Calculations on the band of the antisymmetric Hf-O stretch of O bonded to C and Hf (one mode per cell) at the reacting site after the step O-H* + Hf(OEt)4 → O-Hf(OEt)3* + EtOH on hydroxylated α-cristobalite SiO₂(101) (single silanols, 4.9 OH/nm²) (1.6 nm² surface cell) with DFT (PBEsol) (remark: such values missed their lab check in r2SCAN+rVV10; the product may have lower forms) yield a vibrational frequency in the harmonic approximation of 503 cm^-1.